Relaxed structures from a DFT study of Cl at the coincidence interface of Ru(0001) with β-Si3N4(0001)

They can include metastable forms and reference structures, such as a clean host or a free molecule. Learned potentials proposed many of the starting structures, and made any amorphous part.

A periodic cell (ClN96Ru150Si72), relaxed in r2SCAN with the first 67 atoms held:
319
Lattice="13.5215 0 0 -6.7608 11.71 0 0 0 24.551" pbc="T T T"
Ru 2.24 0.791 0.638
Ru 4.955 5.45 0.638
Ru -3.128 5.488 0.618
Ru -0.438 5.472 0.638
Ru 6.314 7.772 0.618
Ru -3.189 10.163 0.618
Ru 4.944 0.763 0.735
Ru -0.457 0.888 0.662
Ru -1.814 3.144 0.735
Ru 6.22 3.066 0.662
Ru 9.002 3.11 0.68
Ru 7.588 5.405 0.707
Ru -1.715 7.775 0.707
Ru 0.995 7.759 0.662
Ru 3.627 7.806 0.735
Ru -0.434 10.147 0.68
Ru -5.877 10.243 0.707
Ru 4.95 10.166 0.68
Ru 7.614 0.785 0.839
Ru 10.392 0.82 0.839
Ru 3.578 3.05 0.823
Ru 0.849 3.183 0.823
Ru 2.329 5.48 0.823
Ru -4.508 7.808 0.788
Ru 2.273 10.108 0.839
N 11.282 1.07 21.818
N 2.063 1.39 21.819
N 6.953 1.432 21.818
N 4.525 4.998 21.819
N 0.169 5.326 21.819
N 8.827 5.316 21.804
N -2.257 8.893 21.804
N 2.044 9.211 21.818
N 6.948 9.215 21.804
Si 9.543 3.704 21.879
Si -1.563 5.524 21.944
Si 5.563 6.399 21.944
Si 5.194 9.401 21.879
Si -1.219 10.318 21.879
Si -4.003 11.5 21.944
N 4.497 0.027 22.009
Si 5.221 1.648 21.953
Si -1.186 2.462 21.953
N -2.228 3.9 22.009
Si 2.723 7.603 21.953
N 4.488 7.787 22.009
N 9.013 0.001 23.216
Si 10.805 0.17 23.215
Si 7.971 1.469 23.215
N 8.974 2.833 23.203
N 2.252 3.904 23.213
Si 8.375 6.158 23.232
N -4.508 7.808 23.184
Si -2.761 8.08 23.232
Si 7.904 9.185 23.232
Si 1.502 10.075 23.215
N -0.181 10.261 23.203
N 4.724 10.329 23.203
Si 1.597 2.174 23.281
Si 4.079 4.202 23.281
Si 1.082 5.337 23.281
N -0.166 2.264 23.372
N 4.882 2.631 23.372
N -2.109 6.414 23.38
N 6.606 6.427 23.38
N 2.041 6.818 23.372
N -4.501 10.583 23.38
Ru 10.339 3.915 2.739
Ru 4.984 8.593 2.734
Ru -1.807 10.893 2.735
Ru 0.913 1.535 2.774
Ru 3.592 1.501 2.801
Ru 6.286 1.562 2.786
Ru 11.735 1.571 2.784
Ru -0.494 3.933 2.805
Ru 2.252 3.9 2.819
Ru 4.964 3.918 2.782
Ru 7.649 3.884 2.76
Ru -1.828 6.228 2.843
Ru 0.875 6.237 2.778
Ru 9.007 6.196 2.759
Ru 3.655 6.255 2.811
Ru 6.31 6.261 2.844
Ru -3.12 8.598 2.757
Ru -0.435 8.578 2.763
Ru 2.257 8.558 2.784
Ru 7.622 8.602 2.757
Ru -4.489 10.906 2.84
Ru 6.299 10.938 2.763
Ru 8.992 1.576 2.857
Ru 0.89 10.893 2.857
Ru 3.634 10.93 2.856
Ru 2.242 0.76 4.902
Ru 4.953 0.751 4.931
Ru 7.64 0.759 4.919
Ru 10.368 0.776 4.919
Ru 13.062 0.766 4.915
Ru 0.883 3.103 4.921
Ru 3.605 3.102 4.926
Ru 6.303 3.106 4.921
Ru 9.013 3.126 4.917
Ru 11.705 3.107 4.925
Ru 4.956 5.445 4.915
Ru 7.657 5.442 4.909
Ru 10.347 5.443 4.915
Ru -0.459 5.453 4.911
Ru 2.252 5.461 4.926
Ru -1.809 7.8 4.905
Ru 0.896 7.789 4.926
Ru 3.604 7.796 4.937
Ru 6.301 7.8 4.922
Ru 9.006 7.788 4.916
Ru -3.149 10.123 4.918
Ru -0.478 10.12 4.917
Ru 2.257 10.117 4.92
Ru 4.967 10.115 4.919
Ru 7.647 10.128 4.903
Ru 0.897 1.546 7.08
Ru 3.598 1.543 7.069
Ru 6.304 1.535 7.061
Ru 9.017 1.524 7.058
Ru 11.726 1.529 7.073
Ru -0.439 3.869 7.087
Ru 2.244 3.886 7.056
Ru 4.943 3.878 7.096
Ru 7.672 3.885 7.056
Ru 10.376 3.871 7.058
Ru -1.811 6.227 7.085
Ru 0.898 6.22 7.086
Ru 3.584 6.215 7.103
Ru 6.309 6.213 7.088
Ru 9.006 6.232 7.054
Ru 2.229 8.548 7.081
Ru 4.95 8.547 7.071
Ru 7.654 8.532 7.055
Ru -3.184 8.553 7.057
Ru -0.461 8.568 7.066
Ru -4.52 10.9 7.069
Ru -1.808 10.912 7.067
Ru 0.889 10.902 7.068
Ru 3.594 10.895 7.074
Ru 6.297 10.9 7.051
Ru 6.333 3.095 9.149
Ru -3.181 10.101 9.148
Ru 7.613 10.075 9.122
Ru 7.657 0.746 9.184
Ru 10.378 0.735 9.193
Ru 13.084 0.734 9.191
Ru 2.228 0.76 9.154
Ru 4.949 0.811 9.195
Ru -1.751 3.061 9.205
Ru 3.599 3.097 9.232
Ru 9.048 3.069 9.154
Ru -0.437 5.423 9.166
Ru 4.947 5.418 9.197
Ru 7.688 5.438 9.188
Ru 10.329 5.439 9.153
Ru 6.312 7.735 9.226
Ru -1.84 7.837 9.156
Ru 0.854 7.773 9.241
Ru 3.547 7.756 9.189
Ru -0.457 10.126 9.202
Ru 2.221 10.107 9.195
Ru 4.94 10.106 9.173
Ru 0.904 3.07 9.257
Ru 2.224 5.46 9.269
Ru 8.995 7.758 9.266
Ru -1.848 6.248 11.104
Ru -4.559 10.842 11.124
Ru 9.028 1.464 11.212
Ru 6.42 1.572 11.246
Ru 7.758 3.833 11.188
Ru 10.469 3.875 11.218
Ru 4.868 8.469 11.204
Ru 3.552 10.88 11.236
Ru 6.272 10.859 11.221
Ru -1.903 10.994 11.206
Ru 11.712 1.398 11.28
Ru 3.554 1.579 11.327
Ru 2.326 3.909 11.304
Ru 0.798 6.193 11.346
Ru 6.355 6.171 11.341
Ru -0.56 8.537 11.327
Ru -3.131 8.614 11.317
Ru 2.126 8.616 11.278
Ru 7.615 8.609 11.308
Ru 0.914 10.935 11.251
Ru 0.956 1.491 11.363
Ru -0.355 3.868 11.361
Ru 4.903 3.869 11.362
Ru 9.045 6.141 11.385
Ru 3.541 6.145 11.451
N 3.728 4.614 12.808
Cl 6.454 4.398 13.07
N 2.067 1.405 13.243
N 0.197 5.325 13.233
N -2.088 8.76 13.217
N 11.257 1.264 13.315
N 6.803 1.373 13.309
Si 5.093 1.512 13.309
Si -1.206 2.603 13.33
Si 9.427 3.866 13.339
N 11.205 3.997 13.344
Si -1.534 5.614 13.291
Si 6.245 7.394 13.334
Si 2.974 7.605 13.339
N 4.675 8.16 13.337
N 2.174 9.143 13.309
Si 5.409 9.841 13.258
Si -1.131 10.182 13.303
Si -4.09 11.466 13.281
N -2.281 11.545 13.346
N 8.997 5.513 13.382
N 7.009 9.009 13.438
Si 3.868 4.072 14.549
N 9.018 0.038 14.557
Si 10.759 0.329 14.648
Si 7.922 1.434 14.603
Si 1.614 10.095 14.617
Si 1.528 2.285 14.659
N -0.205 2.495 14.738
N 4.618 2.478 14.683
N 8.932 2.901 14.687
N 2.164 3.891 14.715
Si 1.213 5.342 14.65
N 2.331 6.725 14.718
N -4.378 7.886 14.717
Si -2.649 8.005 14.665
N -0.142 10.256 14.706
N 4.85 10.504 14.74
Si 8.443 6.303 14.759
N -1.964 6.426 14.758
N 6.705 6.599 14.797
Si 8.07 9.234 14.774
N -4.546 10.693 14.759
N 4.541 4.961 15.983
N 4.525 0.025 16.107
N 11.234 1.125 16.143
N 2.014 1.434 16.127
N 6.975 1.469 16.093
Si 5.219 1.65 16.118
Si 9.512 3.735 16.131
N -2.246 3.933 16.119
N 0.241 5.394 16.121
Si 5.572 6.425 16.094
Si 2.776 7.647 16.139
N 4.533 7.865 16.084
N -2.187 8.875 16.12
N 2.062 9.261 16.109
Si 5.259 9.496 16.125
Si -1.176 10.312 16.126
Si -1.211 2.508 16.162
N 8.818 5.355 16.165
Si -1.511 5.542 16.162
N 7.012 9.296 16.167
Si -4 11.554 16.162
N 9.014 0.026 17.532
Si 10.767 0.228 17.55
Si 7.966 1.45 17.528
N 2.275 3.933 17.544
Si 4.03 4.128 17.487
Si 1.231 5.357 17.55
Si -2.735 8.02 17.544
Si 1.557 10.116 17.539
Si 1.551 2.317 17.554
N -0.211 2.49 17.593
N 4.751 2.514 17.556
N 9 2.885 17.557
Si 8.295 6.215 17.573
N -2.009 6.407 17.591
N 6.529 6.369 17.57
N 2.267 6.792 17.576
N -4.498 7.83 17.566
Si 7.991 9.263 17.585
N -0.201 10.301 17.563
N 4.749 10.328 17.565
N -4.49 10.692 17.598
N 4.516 0.027 19.028
N 11.289 1.056 18.994
N 2.026 1.44 18.993
N 6.983 1.474 18.973
Si 5.225 1.647 19.013
Si -1.204 2.495 19.035
Si 9.514 3.728 18.996
N -2.248 3.922 19.034
N 4.527 4.956 18.957
N 8.773 5.335 18.993
N 0.231 5.369 18.986
Si -1.532 5.537 19.027
Si 5.55 6.394 19.013
Si 2.758 7.633 19.027
N 4.514 7.825 19.025
N -2.227 8.863 18.981
N 2.02 9.24 18.98
N 6.985 9.276 18.997
Si 5.222 9.443 18.994
Si -1.202 10.308 18.993
Si -3.997 11.544 19.035
N 9.013 0.009 20.439
Si 10.775 0.19 20.41
Si 7.974 1.445 20.404
Si 1.543 2.298 20.425
N 9.02 2.871 20.42
N 2.256 3.915 20.447
Si 4.015 4.106 20.402
Si 1.213 5.341 20.421
Si 8.294 6.205 20.412
N -4.505 7.816 20.432
Si -2.749 8 20.4
Si 7.982 9.244 20.413
Si 1.531 10.101 20.41
N -0.226 10.292 20.425
N 4.729 10.283 20.426
N -0.212 2.474 20.477
N 4.741 2.499 20.464
N -2.027 6.39 20.471
N 6.537 6.383 20.466
N 2.246 6.772 20.467
N -4.504 10.674 20.47

A slab (ClN96Ru150Si72), relaxed in r2SCAN with the first 67 atoms held:
319
Lattice="13.5215 0 0 -6.7608 11.71 0 0 0 35.77" pbc="T T F"
N 11.282 1.07 15.294
N 2.063 1.39 15.295
N 6.953 1.432 15.294
N 4.525 4.998 15.295
N 0.169 5.326 15.295
N 8.827 5.316 15.28
N -2.257 8.893 15.28
N 2.044 9.211 15.294
N 6.948 9.215 15.28
Si 5.221 1.648 15.429
Si -1.186 2.462 15.429
Si 9.543 3.704 15.356
Si -1.563 5.524 15.421
Si 5.563 6.399 15.421
Si 2.723 7.604 15.429
Si 5.194 9.401 15.356
Si -1.219 10.318 15.356
Si -4.003 11.5 15.421
N 4.496 0.027 15.486
N -2.228 3.9 15.486
N 4.488 7.787 15.486
N 9.013 0.001 16.692
Si 10.805 0.17 16.692
Si 7.971 1.469 16.692
N 8.974 2.833 16.679
N 2.252 3.904 16.69
Si 8.375 6.158 16.708
N -4.508 7.808 16.66
Si -2.761 8.08 16.708
Si 7.904 9.185 16.708
Si 1.502 10.075 16.692
N -0.181 10.261 16.679
N 4.724 10.329 16.679
Si 1.597 2.174 16.758
N -0.166 2.264 16.848
N 4.882 2.631 16.848
Si 4.079 4.202 16.758
Si 1.082 5.337 16.758
N 2.041 6.818 16.848
N -2.109 6.414 16.856
N 6.606 6.427 16.856
N -4.501 10.583 16.856
Ru -3.128 5.488 18.645
Ru 6.313 7.772 18.645
Ru -3.189 10.163 18.645
Ru 2.24 0.791 18.666
Ru -0.457 0.888 18.69
Ru 6.22 3.066 18.69
Ru 9.002 3.11 18.708
Ru 4.955 5.45 18.666
Ru 7.588 5.405 18.734
Ru -0.438 5.472 18.666
Ru -1.716 7.775 18.734
Ru 0.995 7.76 18.69
Ru -0.434 10.147 18.708
Ru -5.877 10.243 18.734
Ru 4.95 10.166 18.708
Ru 4.944 0.763 18.763
Ru 3.578 3.05 18.85
Ru -1.814 3.144 18.763
Ru 0.849 3.183 18.85
Ru 2.329 5.48 18.85
Ru -4.508 7.808 18.815
Ru 3.627 7.806 18.763
Ru 7.614 0.785 18.866
Ru 10.392 0.82 18.866
Ru 2.272 10.108 18.866
N 4.504 0.002 6.5
N -2.253 3.906 6.5
N 4.506 7.806 6.5
N 11.256 1.064 6.699
N 2.05 1.436 6.706
N 6.972 1.412 6.699
N 4.492 4.963 6.706
N 0.216 5.314 6.706
N 8.81 5.338 6.694
N -2.267 8.867 6.694
N 2.051 9.238 6.7
N 6.976 9.219 6.694
Si 2.809 0.046 6.944
Si 5.39 1.45 6.945
Si 12.079 2.415 6.945
Si 9.57 3.949 6.933
Si -1.367 5.352 6.944
Si 5.316 6.315 6.944
Si 2.81 7.849 6.945
Si 5.393 9.256 6.933
Si -1.444 10.22 6.933
Si 10.762 0.187 8.049
Si 7.978 1.423 8.049
Si 8.299 6.202 8.045
Si -2.76 7.992 8.045
Si 7.98 9.23 8.045
Si 1.539 10.103 8.049
N 9.013 0.001 8.077
Si 1.538 2.298 8.057
N 9.059 2.851 8.14
N 2.252 3.905 8.086
Si 4.001 4.089 8.057
Si 1.219 5.326 8.057
N -4.508 7.808 8.07
N 4.698 10.247 8.139
N -0.238 10.326 8.14
N 4.697 2.44 8.154
N -0.238 2.521 8.154
N -2.063 6.343 8.151
N 6.522 6.423 8.151
N 2.299 6.753 8.154
N -4.462 10.658 8.151
N 4.505 0.001 9.553
N 11.294 1.003 9.568
N 1.979 1.429 9.576
N 7.005 1.475 9.568
Si 5.248 1.623 9.623
Si -1.221 2.451 9.623
Si 9.491 3.737 9.606
N -2.255 3.905 9.553
N 4.533 4.905 9.576
N 8.739 5.333 9.562
N 0.246 5.379 9.576
Si -1.512 5.526 9.62
Si 5.539 6.354 9.62
Si 2.731 7.639 9.623
N 4.506 7.807 9.553
N -2.228 8.808 9.562
N 1.98 9.235 9.568
N 7.007 9.283 9.562
Si 5.249 9.43 9.606
Si -1.222 10.257 9.606
Si -4.03 11.544 9.62
N 9.013 0.001 11.019
Si 10.769 0.186 11.005
Si 7.976 1.429 11.005
Si 1.534 2.293 11.013
N -0.229 2.47 11.049
N 4.736 2.473 11.049
N 9.012 2.868 11.027
N 2.252 3.905 11.025
Si 4.007 4.088 11.013
Si 1.216 5.333 11.013
Si 8.294 6.198 10.998
N -2.024 6.376 11.046
N 6.531 6.372 11.046
N 2.251 6.771 11.049
N -4.508 7.808 11.004
Si -2.754 7.99 10.998
Si 7.979 9.236 10.998
Si 1.534 10.099 11.005
N -0.229 10.277 11.027
N 4.736 10.279 11.026
N -4.511 10.675 11.046
N 11.289 1.031 12.45
N 6.984 1.457 12.45
N 8.771 5.327 12.44
N -2.239 8.838 12.44
N 2.007 9.226 12.45
N 6.986 9.258 12.44
N 4.503 0.003 12.497
N 2.009 1.422 12.458
Si 5.223 1.619 12.5
Si -1.212 2.475 12.5
Si 9.512 3.72 12.467
N -2.252 3.906 12.497
N 4.524 4.935 12.458
N 0.224 5.357 12.458
Si -1.535 5.52 12.496
Si 5.546 6.377 12.496
Si 2.747 7.62 12.5
N 4.506 7.804 12.497
Si 5.224 9.419 12.467
Si -1.218 10.284 12.467
Si -4.014 11.527 12.496
N 9.013 0.001 13.916
Si 10.776 0.182 13.882
Si 7.976 1.437 13.882
Si 1.538 2.287 13.895
N -0.219 2.464 13.943
N 4.735 2.485 13.943
N 9.019 2.868 13.894
N 2.252 3.905 13.923
Si 4.011 4.094 13.895
Si 1.209 5.333 13.895
Si 8.296 6.196 13.872
N -2.031 6.381 13.939
N 6.539 6.376 13.939
N 2.241 6.765 13.943
N -4.508 7.808 13.895
Si -2.753 7.993 13.872
Si 7.975 9.235 13.872
Si 1.528 10.094 13.882
N -0.233 10.283 13.894
N 4.732 10.273 13.894
N -4.511 10.667 13.939
Ru 0.914 1.54 20.808
Ru 3.591 1.504 20.83
Ru 6.286 1.566 20.816
Ru 11.733 1.578 20.816
Ru -0.496 3.944 20.828
Ru 4.967 3.926 20.808
Ru 7.648 3.889 20.796
Ru 10.339 3.922 20.769
Ru 0.874 6.243 20.807
Ru 9.009 6.205 20.792
Ru 3.659 6.263 20.83
Ru -3.118 8.604 20.79
Ru -0.434 8.585 20.793
Ru 2.259 8.564 20.817
Ru 4.984 8.601 20.769
Ru 7.626 8.611 20.79
Ru -1.807 10.898 20.768
Ru 6.303 10.947 20.794
Ru 8.99 1.582 20.888
Ru 2.252 3.904 20.854
Ru -1.83 6.236 20.872
Ru 6.311 6.273 20.873
Ru -4.49 10.914 20.87
Ru 0.893 10.9 20.888
Ru 3.633 10.938 20.889
Ru 2.247 0.777 22.944
Ru 0.882 3.121 22.949
Ru 3.617 3.115 22.95
Ru -0.457 5.476 22.945
Ru 2.255 5.486 22.949
Ru 4.965 5.467 22.945
Ru 7.661 5.463 22.94
Ru 10.347 5.463 22.947
Ru -1.803 7.815 22.939
Ru 6.311 7.827 22.948
Ru -3.144 10.143 22.946
Ru 7.655 10.153 22.94
Ru 4.962 0.768 22.965
Ru 7.644 0.78 22.958
Ru 10.368 0.799 22.957
Ru 13.065 0.788 22.955
Ru 6.306 3.123 22.955
Ru 9.01 3.148 22.955
Ru 11.701 3.131 22.964
Ru -4.509 7.81 22.96
Ru 0.905 7.812 22.952
Ru 3.615 7.822 22.965
Ru -0.472 10.14 22.953
Ru 2.263 10.143 22.957
Ru 4.975 10.143 22.954
Ru 0.903 1.567 25.11
Ru 3.602 1.565 25.106
Ru 6.304 1.569 25.118
Ru 9.008 1.567 25.11
Ru 11.719 1.565 25.115
Ru -0.452 3.907 25.107
Ru 2.253 3.907 25.085
Ru 4.952 3.908 25.121
Ru 7.659 3.908 25.117
Ru 10.358 3.911 25.109
Ru -1.809 6.248 25.114
Ru 0.899 6.245 25.11
Ru 3.606 6.244 25.113
Ru 9.008 6.246 25.106
Ru 6.309 6.253 25.125
Ru -3.156 8.588 25.1
Ru -0.454 8.587 25.106
Ru 2.25 8.584 25.113
Ru 4.96 8.59 25.11
Ru 7.66 8.59 25.099
Ru -4.509 10.929 25.113
Ru -1.807 10.928 25.111
Ru 0.9 10.931 25.114
Ru 3.605 10.933 25.113
Ru 6.31 10.932 25.108
Ru -0.451 0.784 27.244
Ru 2.254 0.784 27.238
Ru 7.661 0.784 27.241
Ru 10.36 0.783 27.242
Ru 0.9 3.129 27.243
Ru 3.593 3.12 27.245
Ru 6.306 3.118 27.249
Ru 9.019 3.122 27.246
Ru -0.454 5.465 27.232
Ru 2.252 5.466 27.242
Ru 4.948 5.472 27.239
Ru 7.668 5.475 27.242
Ru 10.362 5.467 27.244
Ru -1.807 7.811 27.237
Ru 0.896 7.808 27.246
Ru 6.31 7.823 27.245
Ru -3.16 10.149 27.237
Ru -0.453 10.147 27.238
Ru 7.662 10.146 27.241
Ru 2.253 10.151 27.237
Ru 4.955 10.15 27.242
Ru 4.952 0.783 27.251
Ru -1.807 3.129 27.253
Ru 3.607 7.809 27.252
Ru 9.011 7.81 27.254
Ru 6.308 1.52 29.284
Ru 0.896 1.566 29.286
Ru 3.595 1.55 29.288
Ru 9.019 1.552 29.288
Ru 11.719 1.561 29.285
Ru -0.454 3.906 29.289
Ru 2.236 3.905 29.281
Ru 4.952 3.9 29.301
Ru 7.659 3.906 29.299
Ru 10.378 3.907 29.287
Ru -1.805 6.249 29.294
Ru 0.902 6.247 29.288
Ru 3.566 6.271 29.286
Ru 6.306 6.251 29.309
Ru 9.049 6.27 29.286
Ru -3.157 8.588 29.289
Ru -0.455 8.591 29.284
Ru 2.248 8.586 29.286
Ru 4.95 8.604 29.288
Ru 7.667 8.603 29.289
Ru -4.509 10.933 29.295
Ru -1.806 10.929 29.286
Ru 0.899 10.931 29.287
Ru 3.601 10.932 29.29
Ru 6.309 10.932 29.284
Cl 6.307 4.691 31.235

A slab (ClN96Ru150Si72), relaxed in r2SCAN with the first 67 atoms held:
319
Lattice="13.5215 0 0 -6.7608 11.71 0 0 0 35.77" pbc="T T F"
N 11.282 1.07 15.294
N 2.063 1.39 15.295
N 6.953 1.432 15.294
N 4.525 4.998 15.295
N 0.169 5.326 15.295
N 8.827 5.316 15.28
N -2.257 8.893 15.28
N 2.044 9.211 15.294
N 6.948 9.215 15.28
Si 5.221 1.648 15.429
Si -1.186 2.462 15.429
Si 9.543 3.704 15.356
Si -1.563 5.524 15.421
Si 5.563 6.399 15.421
Si 2.723 7.604 15.429
Si 5.194 9.401 15.356
Si -1.219 10.318 15.356
Si -4.003 11.5 15.421
N 4.496 0.027 15.486
N -2.228 3.9 15.486
N 4.488 7.787 15.486
N 9.013 0.001 16.692
Si 10.805 0.17 16.692
Si 7.971 1.469 16.692
N 8.974 2.833 16.679
N 2.252 3.904 16.69
Si 8.375 6.158 16.708
N -4.508 7.808 16.66
Si -2.761 8.08 16.708
Si 7.904 9.185 16.708
Si 1.502 10.075 16.692
N -0.181 10.261 16.679
N 4.724 10.329 16.679
Si 1.597 2.174 16.758
N -0.166 2.264 16.848
N 4.882 2.631 16.848
Si 4.079 4.202 16.758
Si 1.082 5.337 16.758
N 2.041 6.818 16.848
N -2.109 6.414 16.856
N 6.606 6.427 16.856
N -4.501 10.583 16.856
Ru -3.128 5.488 18.645
Ru 6.313 7.772 18.645
Ru -3.189 10.163 18.645
Ru 2.24 0.791 18.666
Ru -0.457 0.888 18.69
Ru 6.22 3.066 18.69
Ru 9.002 3.11 18.708
Ru 4.955 5.45 18.666
Ru 7.588 5.405 18.734
Ru -0.438 5.472 18.666
Ru -1.716 7.775 18.734
Ru 0.995 7.76 18.69
Ru -0.434 10.147 18.708
Ru -5.877 10.243 18.734
Ru 4.95 10.166 18.708
Ru 4.944 0.763 18.763
Ru 3.578 3.05 18.85
Ru -1.814 3.144 18.763
Ru 0.849 3.183 18.85
Ru 2.329 5.48 18.85
Ru -4.508 7.808 18.815
Ru 3.627 7.806 18.763
Ru 7.614 0.785 18.866
Ru 10.392 0.82 18.866
Ru 2.272 10.108 18.866
Cl 6.581 6.324 4.907
N 4.503 0.01 6.509
N -2.219 3.877 6.501
N 4.502 7.8 6.531
Si 5.493 6.258 6.625
N 11.258 1.05 6.707
N 2.044 1.433 6.716
N 6.966 1.406 6.712
N 4.496 4.956 6.738
N 0.22 5.309 6.716
N 8.938 5.348 6.741
N -2.266 8.876 6.704
N 2.026 9.199 6.721
N 6.968 9.284 6.717
Si 2.808 0.044 6.948
Si 5.382 1.469 6.944
Si 12.102 2.39 6.939
Si 9.607 3.916 6.935
Si -1.365 5.343 6.945
Si 5.378 9.225 6.93
Si -1.44 10.228 6.936
Si 2.845 7.836 6.96
Si 10.764 0.167 8.05
Si 8.292 6.204 8.036
Si -2.761 7.99 8.045
Si 7.974 9.236 8.047
Si 7.98 1.411 8.051
Si 1.54 2.296 8.066
N 9.064 2.835 8.148
N 2.242 3.899 8.11
Si 3.993 4.113 8.059
Si 1.223 5.33 8.063
N 6.529 6.379 8.085
N -4.507 7.815 8.081
Si 1.539 10.084 8.051
N 4.691 10.236 8.149
N 2.251 11.698 8.086
N 4.688 2.441 8.168
N -0.235 2.504 8.166
N -2.045 6.347 8.157
N 2.3 6.744 8.172
N -0.24 10.328 8.152
N -4.454 10.659 8.164
Si 5.547 6.342 9.534
N 4.508 0 9.576
N 11.293 0.999 9.575
N 1.982 1.425 9.589
N 7.005 1.472 9.577
Si 5.247 1.624 9.622
Si -1.225 2.447 9.622
Si 9.488 3.741 9.6
N -2.255 3.904 9.564
N 4.528 4.905 9.583
N 8.743 5.332 9.569
N 0.245 5.375 9.589
Si -1.51 5.526 9.62
Si 2.745 7.629 9.624
N 4.513 7.804 9.567
N -2.227 8.807 9.572
N 1.981 9.225 9.584
N 7.005 9.283 9.574
Si 5.245 9.42 9.603
Si -1.222 10.255 9.609
Si -4.026 11.541 9.626
Si 10.77 0.18 11.002
Si 7.978 1.429 11.002
Si 1.534 2.293 11.013
N 9.012 2.868 11.032
N 2.254 3.902 11.043
Si 4.013 4.091 11.007
Si 1.219 5.332 11.013
Si 8.279 6.195 10.987
N 6.522 6.369 11.017
N 9.012 7.805 11.02
Si -2.757 7.986 10.996
Si 7.978 9.232 10.996
Si 1.535 10.094 11.004
N -0.229 10.274 11.037
N 4.736 10.277 11.035
N 2.253 11.709 11.036
N -0.23 2.468 11.057
N 4.737 2.472 11.058
N -2.023 6.375 11.055
N 2.253 6.767 11.062
N -4.509 10.672 11.057
N 8.764 5.327 12.443
N -2.24 8.837 12.447
N 6.986 9.257 12.448
N 4.503 0.002 12.516
N 11.289 1.03 12.456
N 2.009 1.42 12.466
N 6.984 1.456 12.456
Si 5.223 1.618 12.498
Si -1.214 2.475 12.498
Si 9.509 3.723 12.462
N -2.253 3.906 12.513
N 4.526 4.935 12.462
N 0.224 5.355 12.466
Si -1.535 5.519 12.495
Si 5.548 6.378 12.468
Si 2.75 7.618 12.499
N 4.507 7.804 12.512
N 2.007 9.224 12.459
Si 5.223 9.417 12.464
Si -1.219 10.283 12.466
Si -4.013 11.525 12.496
N 9.013 0.001 13.934
Si 10.777 0.178 13.875
Si 7.978 1.44 13.875
Si 1.536 2.288 13.889
N 9.02 2.869 13.901
N 2.254 3.905 13.94
Si 4.014 4.094 13.886
Si 1.212 5.334 13.889
Si 8.289 6.196 13.863
N -2.031 6.38 13.949
N 6.535 6.376 13.939
N 9.013 7.807 13.911
Si -2.755 7.99 13.867
Si 7.977 9.234 13.866
Si 1.526 10.094 13.876
N -0.233 10.283 13.903
N 4.732 10.272 13.902
N -0.219 2.465 13.952
N 4.736 2.484 13.952
N 2.242 6.765 13.954
N -4.511 10.666 13.95
Ru 0.915 1.538 20.807
Ru 3.59 1.502 20.829
Ru 6.285 1.565 20.815
Ru 11.734 1.575 20.816
Ru -0.495 3.941 20.828
Ru 4.968 3.925 20.807
Ru 7.649 3.887 20.797
Ru 10.339 3.919 20.77
Ru 0.873 6.241 20.806
Ru 9.009 6.202 20.791
Ru 3.66 6.26 20.828
Ru -3.117 8.603 20.791
Ru -0.434 8.583 20.797
Ru 2.259 8.561 20.817
Ru 4.985 8.6 20.77
Ru 7.626 8.609 20.791
Ru -1.806 10.895 20.768
Ru 6.304 10.944 20.795
Ru 8.99 1.58 20.888
Ru 2.252 3.901 20.855
Ru -1.829 6.234 20.871
Ru 6.312 6.271 20.871
Ru -4.489 10.911 20.869
Ru 0.894 10.897 20.888
Ru 3.634 10.936 20.889
Ru 2.248 0.772 22.944
Ru 0.883 3.116 22.949
Ru 3.618 3.109 22.948
Ru -0.456 5.47 22.944
Ru 2.256 5.482 22.947
Ru 4.964 5.464 22.944
Ru 7.664 5.46 22.939
Ru 10.348 5.459 22.947
Ru -1.802 7.81 22.94
Ru 6.312 7.823 22.947
Ru -3.144 10.139 22.947
Ru 7.657 10.148 22.94
Ru 4.962 0.763 22.965
Ru 7.645 0.775 22.958
Ru 10.369 0.795 22.958
Ru 13.065 0.783 22.955
Ru 6.306 3.116 22.954
Ru 9.012 3.143 22.954
Ru 11.701 3.127 22.965
Ru 0.906 7.807 22.954
Ru 3.616 7.817 22.965
Ru 9.013 7.806 22.959
Ru -0.471 10.136 22.954
Ru 2.265 10.139 22.957
Ru 4.976 10.139 22.954
Ru 0.903 1.559 25.111
Ru 3.602 1.558 25.11
Ru 6.306 1.561 25.115
Ru 9.012 1.558 25.114
Ru 11.722 1.558 25.116
Ru -0.45 3.902 25.109
Ru 2.253 3.9 25.088
Ru 4.954 3.901 25.111
Ru 7.659 3.902 25.107
Ru 10.362 3.904 25.112
Ru -1.807 6.242 25.116
Ru 0.899 6.238 25.112
Ru 3.606 6.239 25.11
Ru 6.31 6.244 25.115
Ru 9.011 6.241 25.103
Ru -3.154 8.582 25.102
Ru -0.453 8.581 25.107
Ru 2.251 8.578 25.115
Ru 4.961 8.586 25.113
Ru 7.662 8.585 25.103
Ru -4.507 10.922 25.117
Ru -1.806 10.92 25.113
Ru 0.901 10.923 25.116
Ru 3.605 10.926 25.116
Ru 6.312 10.926 25.109
Ru -0.449 0.775 27.248
Ru 2.253 0.776 27.237
Ru 7.661 0.775 27.24
Ru 10.365 0.775 27.241
Ru 0.9 3.118 27.241
Ru 3.604 3.116 27.241
Ru 6.307 3.119 27.248
Ru 9.011 3.119 27.241
Ru -0.452 5.458 27.237
Ru 2.253 5.459 27.24
Ru 4.957 5.459 27.236
Ru 7.662 5.46 27.24
Ru 10.363 5.461 27.242
Ru -1.806 7.802 27.24
Ru 0.899 7.799 27.249
Ru 6.311 7.802 27.242
Ru -3.157 10.139 27.242
Ru -0.452 10.14 27.241
Ru 2.252 10.142 27.242
Ru 4.958 10.144 27.242
Ru 7.662 10.14 27.24
Ru 4.956 0.773 27.25
Ru 11.717 3.119 27.251
Ru 3.607 7.8 27.251
Ru 9.013 7.801 27.253
Ru 0.9 1.559 29.289
Ru 3.605 1.554 29.288
Ru 6.31 1.557 29.288
Ru 9.013 1.555 29.289
Ru 11.719 1.554 29.288
Ru -0.452 3.896 29.288
Ru 2.253 3.897 29.281
Ru 4.954 3.895 29.288
Ru 7.662 3.897 29.287
Ru 10.364 3.899 29.288
Ru -1.803 6.239 29.294
Ru 0.904 6.238 29.288
Ru 3.605 6.239 29.288
Ru 6.308 6.239 29.293
Ru 9.013 6.239 29.29
Ru -3.156 8.581 29.291
Ru -0.453 8.582 29.288
Ru 2.25 8.578 29.288
Ru 4.96 8.582 29.289
Ru 7.661 8.58 29.29
Ru -4.509 10.925 29.294
Ru -1.805 10.921 29.288
Ru 0.901 10.924 29.289
Ru 3.603 10.924 29.289
Ru 6.31 10.921 29.288
